Compound	Space group	Theory	Unscreened free-electron (Drude) plasma energy [eV]	Minimum unscreened ħω_p over polarizations [eV]	Lowest volume plasmon energy Ep [eV]	Plasmonic FOM (−Re ε/Im ε) at 633 nm	Total solar absorptance of an opaque surface [%]	Visible transmittance T_vis at a film thickness of 10 nm [%]
Y3Pd4In4	Immm	r2SCAN	3.98	3.40	11.78	0.22	38	30